{"formula": "ordered Zr0.5Ti0.5SSe", "sg": "C2/m, monoclinic", "xc": "r2SCAN+D3(BJ)", "DOS near E_F (about ±0.4 eV) [states/eV per atom]": 0.311}
{"formula": "Nb2C", "case": "slab model of the (010) surface, film thickness ~8 Å", "xc": "HSE06", "calculated energy band gap [eV]": 0.0}
{"formula": "Mg4Sc5Ni", "sg": "P4/mmm, tetragonal", "case": "Cd incorporated on the Mg sublattice (site 1 of 2), dopant: Cd, 12.5%", "xc": "PBEsol", "DOS near E_F (about ±0.4 eV) [states/eV per atom]": 1.006}
{"formula": "Au4Si", "sg": "C2221, orthorhombic", "case": "(001) face, slab thickness = 3.9 Å", "xc": "PBEsol", "work function φ [eV]": 4.9}
{"formula": "Ti4Ir3", "sg": "P-1, triclinic", "case": "neutral Ir vacancy (site 3 of 3), calculated in a cell of 28 atoms", "xc": "r²SCAN", "average nearest-neighbor outward relaxation at the defect site [angstrom]": -0.034, "maximum host-atom displacement [angstrom]": 0.196}
{"formula": "ScVAu4", "sg": "P4/mmm, tetragonal", "case": "(101) face, slab thickness = 12.8 Å", "xc": "HSE06", "remark": "doubtful: it includes the strain energy of another functional's geometry", "γ_surf [J/m^2]": 1.6}
{"formula": "PuRu", "sg": "Pm-3m, cubic", "case": "(110) face, slab thickness = 7.0 Å", "xc": "PBEsol", "remark": "doubtful", "DOS near E_F (about ±0.2 eV) [states/eV per atom]": 2.979, "spin polarisation near the Fermi level [%]": 71.93, "maximum site-projected spin moment [Bohr magnetons]": 4.860}
{"formula": "RhPtGe2", "sg": "Pmn21", "xc": "r²SCAN", "a-axis lattice constant [angstrom]": 3.628, "unit-cell parameter b [angstrom]": 5.555, "unit-cell edge length c [angstrom]": 6.242, "D_calc [g/cm^3]": 11.70, "mean nearest-neighbour distance [angstrom]": 2.470, "minimum atomic pair distance r_min [angstrom]": 2.458}
{"formula": "SrMg4In8", "sg": "C2/m, monoclinic", "case": "neutral Mg self-interstitial, supercell size: 26 atoms, reference: pure elements", "xc": "PBEsol", "defect formation energy [eV]": 0.8}
{"formula": "SiO2", "sg": "C2/c, monoclinic", "case": "Cu incorporated on the Si sublattice (site 1 of 2), 1-in-12 replacement", "xc": "HSE06", "substitution energy E_sub [eV]": 11.6}
{"formula": "SrGd2Al2O7", "sg": "I4/mmm, tetragonal", "case": "neutral Sr vacancy, supercell size: 48 atoms, reference: pure elements", "xc": "SevenNet-l3i5+D3(BJ) (machine-learned potential)", "defect formation energy [eV]": 8.6}
{"formula": "LaPd2Al3", "sg": "P6/mmm", "case": "In substituting for Pd, 1 in 12", "xc": "OFR2", "remark": "doubtful: it includes the strain energy of another functional's geometry", "substitution energy E_sub [eV]": 1.6}